Simulation summary

- COOH* on Ir(111): optB88-vdW//rev-vdW-DF2 (remark: the same calculation in rev-vdW-DF2 missed its lab check) E_form (ref. H2O(g), CH4(g), H2(g)) 0.98 eV
- interstitial N in a TiN(001)/a-SiO2/TiN(001) stack with an excess of 1.7 O per nm², d = 2.0 Å from the electrode's outermost plane, interface 1, 8.6×10¹³ cm^-2: LAK (remark: one site in one model) defect-to-electrode electron transfer (Bader charge analysis) -1.60, net atomic charge of N from Bader analysis -1.70 e
- clean TiN(100), C atom (in C5H9O2; bonded to 4 C) of reacted tBuCOOH (split into C5H9O2 (on Ti) and H (on Ti)), adsorption density 0.86 nm⁻²: PBEsol ΔSCF on r2SCAN+rVV10 geometries (remark: not checked against measurements; other products may be lower; the hole is probably overscreened in this small cell; a charge-transfer final state, so the main line may lie higher) core-level C 1s binding-energy shift (relative to C bonded to 4 C in gaseous tBuCOOH, after adding the adsorbate-free surface's work function) -2.32 eV
- SiH4/NiAl(110), clean surface, undissociated, 1.08 molecules/nm²: rev-vdW-DF2 (remark: the same calculation in r2SCAN+rVV10 missed its lab check; partly dissociated, with a bond stretched by over 18%) E_ads (negative for stable adsorption) -0.88 eV
- Cl at the Cu(111)/bcc Ta(110) coincidence interface, one solute atom per 0.78 nm², with Ta strained 3.1% and -2.7% to fit a 14:10 surface-cell match at 10.2° rotation: GGA-PBEsol (remark: the same calculation in r2SCAN missed its lab check; an idealized interface, with no sites tried inside the Ta; the conductor would break within itself first) Δ(2γ_int) per solute atom in the Rice-Wang model, solute on the Cu fracture surface (negative = embrittling) -2.55 eV
- polar orthorhombic Hf0.5Zr0.5O2 (space group 29) with cation-site Gd at 6.25% and compensating O vacancies on 1.56% of the O sublattice, epitaxial constraint: polar phase (001), biaxial strain -3%, orientation of lowest energy for this phase, 1 SQS, Hf15Zr15Gd2O63: GGA-PBEsol (remark: not checked against measurements; 4f levels left out) calculated E_gap (counting any defect levels) 3.4 eV
- the gas-phase insertion SiF4 + SiH2 → SiH2FSiF3: ωB97X-D3(BJ) entropy change from separated reactants to the transition state on the singlet potential energy surface at 298 K and 1 bar -136.3 J/(mol K), ΔZPE‡ (singlet, relative to separated reactants) 8.0 kJ/mol
- amorphous SiO2 with 4.1 OH per nm², reaction O-[C5H13O2Si]* + Mo(NtBu)2(NMe2)2 → O-Mo(NtBu)2(NMe2)* + [C5H13O2Si]NMe2 (Mo(NtBu)2(NMe2)2 = bis(tert-butylimido)bis(dimethylamido)molybdenum) at a full inhibitor layer of trimethoxy(propyl)silane (bound by Si(nPr)(OMe)3 + H* → SiC5H13O2* + CH4O; 2.8 per nm²), less one molecule per cell,, 1.45 nm² cell: HSE06-D3(BJ)//r2SCAN+rVV10 (remark: not checked against measurements; one patch of a glass that a learned potential made; the separated products may be too high; the slab has a lower form) ΔE_r for non-interacting reactants going to non-interacting products 0.66 eV
- a-HfO2 with a surface OH coverage of 6.7 per nm², tetrakis(dimethylamido)hafnium adsorbed on a full inhibitor layer of aniline (bound by aniline + OH* → C6H6N* + H2O; 4.2 per nm²), 1.19 nm² surface unit cell: HSE06-D3(BJ)//r2SCAN+rVV10 (remark: not checked against measurements; one patch of a glass that a learned potential made) molecular adsorption energy (negative if bound) -0.80 eV
- elementary step AlH(CH3)2Br* + TiBr3* → Al(CH3)2Br* + TiHBr3* on Al-terminated Al3Ti(110): optB88-vdW//rev-vdW-DF2 (remark: the same calculation in rev-vdW-DF2 missed its lab check; the program warned about an electronic state; the path may rise further; only an estimate, as no saddle converged; further bonds break past the saddle) transition-state energy relative to the separately adsorbed reactants 0.59 eV
- gaseous WBr, name: tungsten monobromide: CCSD(T)//ωB97X-D3(BJ) (remark: not checked against measurements; includes a large, rough spin-orbit shift; a ground state's spin is unsure) adiabatic EA 1.73 eV, anion vertical detachment energy 1.78 eV
- the reaction Co(tmeda)Cl2* + Al(C2H5)3* → Co(tmeda)Cl* + Al(C2H5)3Cl* on Al/Co-terminated CoAl(110), tmeda: tetramethylethylenediamine: harmonic transition-state theory on RPBE//rev-vdW-DF2 (remark: only an estimate, as no saddle converged) log10 of the reverse rate coefficient in s⁻¹ per surface site at 300 °C, for unit coverages of the reacting species -0.7
- antipolar Pbca phase of HfO2 with Mg substituted on 3.12% of the cation sites and 1.56% of the O sites vacant for charge compensation, epitaxial constraint: polar phase (001), biaxial strain -3%, orientation of lowest energy for this phase, 1 SQS, Hf31MgO63: r²SCAN (remark: not checked against measurements) smallest of the three pseudocubic lattice parameters 4.877 Å, intermediate pseudo-cubic cell parameter 5.082 Å, pseudocubic long-axis length 5.271 Å
- Cu(110) surface carrying 2.8 adsorbed iodine atoms per nm², with no termination before adsorption, removal of one surface atom as Cu(g), surface unit cell of 0.72 nm²: rev-vdW-DF2//r2SCAN+rVV10 (remark: not checked against measurements; an upper bound) lowest removal energy found among the sites, with any ligands supplied by the surface 3.82 eV
- gas-phase reaction GeMe3(OMe) → GeMe3 + OMe: r2SCAN-D4//PBE0-D3(BJ) (remark: not checked against measurements) bond dissociation enthalpy (BDE) at 298 K 363.9 kJ/mol
- Cr–Os pair (neutral atoms, isolated), pair energy minus the sum of the isolated-atom energies, lowest state found: scalar-relativistic CCSD(T) (remark: not checked against measurements; lacks spin-orbit coupling, which matters here; less sure, as one determinant describes the pair poorly) interaction energy at a separation of 1.4 Å 11.80 eV, interaction energy at a separation of 1.5 Å 5.276 eV, interaction energy at a separation of 1.6 Å 1.533 eV
- gaseous Ni(allyl)2, name: bis(allyl)nickel: ωB97X-D3(BJ) q_Hirshfeld(Ni) 0.09 e, Hirshfeld charge on each allyl ligand -0.05 e
- amorphous mixed oxide of indium, gallium and zinc in the atomic proportions 1:2:1, O atom (bonded to 2 Ga and 1 Zn at 1.87 to 2.01 Å), quenched sample no. 1, free of defects: LAK on r2SCAN geometries (remark: such values missed their lab check; a learned potential made the glass) ¹⁷O NMR quadrupolar coupling parameter C_Q 3.99 MHz
- Ru(0001), with a full layer of H in fcc hollows, Al atom (bonded to 3 Cl, and to Ru of the surface) of intact adsorbed AlCl3, coverage 0.99 per nm²: PBEsol ΔSCF on r2SCAN+rVV10 geometries (remark: not checked against measurements) XPS chemical shift of Al 2p3/2 vs. Al bonded to 3 Cl in AlCl3(g) (adsorbate-free surface work function added) -3.88 eV
- *SiH2N(CH3)2 → *SiHN(CH3)2 + *H on NbSi2(10-12) (Si-terminated): optB88-vdW//rev-vdW-DF2 (remark: the same calculation in rev-vdW-DF2 missed its lab check) activation energy from the adsorbed reactant 0.45 eV
- 4H-SiC, carbon vacancy neighboring a magnesium-on-silicon substitution, 4H polytype, charge +1, spin 1/2, on the hexagonal site of Si and the quasi-cubic site of C, about C1 symmetry, nucleus: C with 4 Si at 1.88 to 1.89 Å, 2.91 Å from the atom with the most spin, the 2nd highest in isotropic coupling's size of 3 such: DD-PBE0 on HSE06 geometries A_iso(¹³C) 10.8 MHz, dipolar ¹³C hyperfine coupling constant T (A∥ = a_iso + 2T) 5.08 MHz, local spin population from Voronoi analysis 0.046 electrons
- wurtzite GaN, fluorine interstitial neighboring a magnesium-on-gallium substitution, lowest-energy configuration for each charge state: DD-r2SCAN (remark: not checked against measurements) lowest of the three principal elastic dipole components, charge -2, Fermi level pinned to the VBM (positive = lattice dilation) 12.8 eV, elastic dipole tensor, middle principal component, q = -2, E_F at VBM, positive if the defect expands the lattice 13.6 eV, largest principal elastic dipole component, q = -2, Fermi level referenced to and set at the VBM (positive sign for lattice dilation) 19.0 eV
- amorphous mixed oxide of indium, gallium and zinc in the atomic proportions 5:1:6, Zn atom (bonded to 4 O; 3.34 Å from the defect) at an O vacancy holding one H (charge -1; as H on metal; the missing O was bonded to 1 In, 1 Ga and 2 Zn; nearest metals Zn at 1.9 Å, Ga at 1.9 Å, In at 2.2 Å, Zn at 2.3 Å and Zn at 3.4 Å): LAK on r2SCAN geometries (remark: such values missed their lab check; a learned potential made the glass; it may ionize in a larger cell; metals trap two of the electrons, and in HSE06 such forms are almost never as stable as charge +1) nuclear quadrupole coupling constant C_Q of ⁶⁷Zn 37.3 MHz
- outward diffusion of B at the ferromagnetic Co(0001) surface, 2.1 × 10¹⁴ B atoms/cm², migration from the most favorable site 2.15–4.3 Å deep to the most favorable one no deeper than 2.15 Å: r2SCAN+rVV10 + harmonic transition-state theory on rescaled rev-vdW-DF2 geometries and vibrations (remark: not checked against measurements; a lower route may have been missed) log₁₀ rate constant (s⁻¹) at 200 °C -6.4, log₁₀ rate constant (s⁻¹) at 300 °C -3.0, log₁₀ rate constant (s⁻¹) at 400 °C -0.6
- gaseous Ti(C5Me5)⁻, triplet, anion of: (pentamethylcyclopentadienyl)titanium: ωB97M-V//ωB97X-D3(BJ) (remark: the singlet is spin-contaminated, so the true gap is probably about twice this; a ground state's spin is unsure) electronic energy difference (singlet minus triplet) 0.37 eV
- CH3C(C)O* on Mo(110): rev-vdW-DF2 (remark: this method missed its lab check) E_form (ref. CH4(g), H2O(g), H2(g)) 1.64 eV
- zinc-blende SiGe (F-43m), interstitial C, an ordered alloy, charge +1, C2v symmetry, local vibrational mode: the highest of 4: RPBE at r2SCAN's lattice ω_harm (64-site cell, 1 k-point) 909 1/cm
- wurtzite ZnO (P63mc), germanium-on-zinc substitution, defect charge +2, conc. 1E20 cm-3, w/o free-carrier scattering, directional avg.: r2SCAN + T-matrix and Boltzmann transport (remark: this method missed its lab check on dopants that give free carriers; the defect's scattering is probably a little low) κ_L (300 K, defect IFC perturbation only) 37.2 W/m·K
- Os_Mo point defect in suspended monolayer 2H-MoSe2: rev-vdW-DF2 favored charge state with the Fermi energy at the gap centre 0.00 e
- gaseous Ti(CH3NCH2)(N(CH3)2)3: ωB97M-V//ωB97X-D3(BJ) spin multiplicity of the ground state 2
- aqueous Si–N hydrolysis of the Si(NH2)3-NH2 cluster model of SiN_x with water as the attacking species, 3 additional explicit water molecules, pure water, associative mechanism: DLPNO-CCSD(T)/CBS//B3LYP-D4 plus ωB97M-V/SMD solvation (remark: this method missed its lab check; ωB97M-V's Si-N barriers are far below those from measured etch rates) activation free energy at 25 °C (largest rise from the reactants or any earlier minimum) 83.5 kJ/mol, log10 k (Eyring, per bond, k in s⁻¹, 25 °C, pure water) -1.8
- gaseous GaCl3(thf), thf: tetrahydrofuran: PBE0-D3(BJ) total dipole moment 6.74 D, orbital energy of the HOMO -8.57 eV, calculated ε_LUMO − ε_HOMO 7.78 eV, E_ZPVE 324.3 kJ/mol, absolute entropy at 298 K (standard state) 462 J/(mol K), harmonic frequency of the mode with the highest IR intensity 888 1/cm